Calculated properties

Cu2AlBS4 in I-4, +0.8% biaxial strain in the (001) plane; HSE06; strain normal to the (001) plane: -0.880 %
CsSnBr3 in R-3c; HSE06; volume: 40 Å³/atom
orthorhombic B4PAs2Sb in Pmm2, (100) in-plane biaxial strain of +0.5%; ωB97X; computed band gap: 5.9 eV
hexagonal MgAlB4 in P6/mmm; r2SCAN; volume: 9 Å³/atom
trigonal Rb3ClI2 in P-3m1; MACE-MPA-0 (machine-learned potential) (remark: without LO-TO splitting); top optical phonon: 128 cm-1
trigonal TiNb3C2 in P3m1; PBEsol; density of states within about 0.2 eV of the Fermi level: 0.753 states/eV per atom; Drude plasma energy (mean over directions): 3.035 eV; Drude plasma energy (in the basal plane): 3.180 eV; Drude plasma energy (along c): 2.721 eV; resistivity times mean free path, ρλ (mean over directions): 14.01 10⁻¹⁶ Ω m²; resistivity times mean free path, ρλ (in the basal plane): 12.88 10⁻¹⁶ Ω m²
rhombohedral Cd3Mg2Te5 in R3m; r2SCAN; volume: 35 Å³/atom
trigonal EuMn2As2 in P-3m1; HSE12s (remark: not the ground state; doubtful); volume: 25 Å³/atom
tetragonal SnSiO4 in I-4, [100] axis strained uniaxially by -1.2%; PBEsol; energy relative to the unstrained cell: 0.370 meV/atom; uniaxial stress, positive in tension: -0.404 GPa
cubic CrIr3 in Pm-3m; LAK; net moment: 0.3 μB/atom
rhombohedral Sc2InAl2N5 in R-3m; r²SCAN0; computed band gap: 3.0 eV
AuGaTe2 in P1; HISS (remark: doubtful: it relaxed to a cell whose proportions differ from the given one's by over 8%); computed band gap: 1.4 eV